gaseous W(O)Me2, name: dimethyloxotungsten by ωB97M-V//ωB97X-D3(BJ) (remark: a ground state's spin is unsure) => triplet-to-singlet electronic energy change 0.08 eV
interstitial C at the Σ5 (310)[001] symmetric tilt grain boundary in fluorite NiSi2, one solute atom per 0.92 nm² by PBEsol (remark: not checked against measurements) => minimum segregation energy over all sites, referenced to an interstitial site in bulk NiSi₂ (negative = attractive) -2.25 eV
TaN (P6̄m2, No. 187), WC-type, uniaxial strain perpendicular to (0001), lateral lattice parameters fixed by r²SCAN (remark: past the first instability in r2SCAN) => dilatation at 15% applied strain in tension 15.0 %, dilatation at 18% applied strain in tension 18.0 %, dilatation at 21% applied strain in tension 21.0 %, dilatation at 24% applied strain in tension 24.0 %, dilatation at 27% applied strain in tension 27.0 %, dilatation at 30% applied strain in tension 30.0 %
monoclinic HfO₂ (P2₁/c, No. 14), F–H defect pair (Fᵢ–Hᵢ), spin-polarized, total moment 1 μB at charge state -1 and 0 μB at charge state -2, not the lowest-energy structure but a metastable one at charge state -2 by r²SCAN (remark: one charge is never the lowest (negative U); the pair isn't bound at some charges; one charge would lose its carrier to a band; this method missed its lab check) => (2-/1-) level relative to the valence band maximum 4.90 eV, (2-/1-) level's depth below the conduction band minimum -0.31 eV